Computed values

Crystal  Case  Functional  Remark  Quadrupolar coupling constant of ⁹¹Zr [MHz]  EFG asymmetry parameter η  Spin density integrated over the atom's Voronoi cell [electrons]  Integrated p spin density inside the atomic PAW sphere [electrons]
monoclinic O2Zr  Sc-La pair (Sc_{Zr}–La_{Zr}), charge -1, spin 1/2, about C1 symmetry, nucleus: Zr with 7 O at 2.03 to 2.35 Å, 3.84 Å from the atom with the most spin  HSE  this charge is never the stable one  -24.5  0.86  0.002  0.001